First-principles data

With HSE06, we obtain for Gd(SO3)F (P21/m) a theoretical minimum vertical gap between the valence and conduction bands of 6.30 eV.

With HSE06, we obtain for RbH3Cl4 (R-3c, #167) a theoretical minimum vertical gap between the valence and conduction bands of 7.07 eV and a theoretical Eg (with SOC) of 6.99 eV.

Calculations on C15H10BrFO (P-1, #2) with r²SCAN+rVV10 yield a theoretical minimum vertical gap between the valence and conduction bands of 2.24 eV.

With HSE06, we obtain for KTlGa2Cl8 (potassium thallium gallium chloride) (R-3, #148) a theoretical minimum vertical gap between the valence and conduction bands of 6.28 eV, a theoretical Eg (with SOC) of 5.93 eV and a theoretical spin-orbit-corrected direct band-gap energy of 6.00 eV.